DFT results

PBEsol on HSE06 geometries gives the complex formed by a F atom occupying an O lattice site and interstitial H in zircon-type hafnium(IV) silicate (charge +1, spin 1/2, about C1 symmetry, nucleus: O with 1 Si at 1.64 Å and 2 Hf at 2.14 to 2.27 Å, 2.19 Å from the atom with the most spin) (remark: this charge is never the stable one; the sign means little, as η is near 1) a quadrupole coupling eQVzz/h of ¹⁷O of -2.73 MHz.
r2SCAN on HSE06 geometries predicts that Al on Hf's site next to interstitial Cu in monoclinic HfO2 [P21/c] (charge -1, spin 1/2, about C1 symmetry, nucleus: O with 1 Al at 1.89 Å, 1 Cu at 1.95 Å and 2 Hf at 2.12 to 2.16 Å, 1.95 Å from the atom with the most spin) (remark: this charge is never the stable one; the sign means little, as η is near 1) has a quadrupole coupling eQVzz/h of ¹⁷O of -2.04 MHz.